Task: estimate the r2SCAN+D3(BJ) result for a sheet of ZrF4 (Ccce) (2 layers).
Answer: cleavage energy 0.25 J/m²

Q: What does r2SCAN+D3(BJ) give for a 2D form of ZrSn₂SSe₅ (Cm) (1-layer slab)?
A: The cleavage energy is 0.30 J/m².

Task: estimate the rVV10 result for a 2D form of PuI₃ (plutonium(III) iodide) (Cmcm) (layer count 2).
Answer: cleavage energy 0.32 J/m²

Q: What does r2SCAN+D3(BJ) give for a 2D form of BaBi₂O₄ (C2/m) (1-layer slab)?
A: The cleavage energy is 0.38 J/m².

Q: What does r2SCAN+rVV10 give for a 2D form of rhombohedral chromic iodide (layer count 2)?
A: The cleavage energy is 0.24 J/m².

Task: estimate the r2SCAN+rVV10 result for a 2D form of CoRe₂O₈ (P3̄m1) (layer count 2).
Answer: cleavage energy 0.48 J/m²

Q: What does rVV10 give for a 2D form of ZrTaSnSe₆ (Cm) (layer count 2)?
A: The cleavage energy is 0.43 J/m².

Q: What does rVV10 give for a sheet of Sn3GeS4Se4 (Pm) (2 layers)?
A: The cleavage energy is 0.39 J/m².

Q: What does vdW-DF3-opt1 give for a 2D form of ZrS₂ (zirconium disulphide) (R3̄m) (layer count 2)?
A: The cleavage energy is 0.29 J/m².

Q: What does PET-OMat-S+D3(BJ) (machine-learned potential) give for a 2D form of ScBr₂I (C2/m) (layer count 2)?
A: The cleavage energy is 0.20 J/m².

Task: estimate the r2SCAN+rVV10 result for a 2D form of WSnS₂Te₂ (Cm) (layer count 2).
Answer: cleavage energy 0.41 J/m²

Task: estimate the rVV10 result for a 2D form of GeTe (germanium(II) telluride) (P3m1) (1-layer slab).
Answer: cleavage energy 0.39 J/m²

Q: What does vdW-DF-C09 give for a 2D form of VSnS₂Se₂ (P2/m) (1-layer slab)?
A: The cleavage energy is 0.45 J/m².

Task: estimate the r2SCAN+rVV10 result for a sheet of Zr2Sn2S7Se (Pm) (2 layers).
Answer: cleavage energy 0.29 J/m²

Task: estimate the r2SCAN+rVV10 result for a 2D form of BiTe₂Br₄ (P1̄) (1-layer slab).
Answer: cleavage energy 0.30 J/m²

Task: estimate the HSE06+D3 result for a sheet of SrS2O6 (R3) (1 layer).
Answer: cleavage energy 0.09 J/m²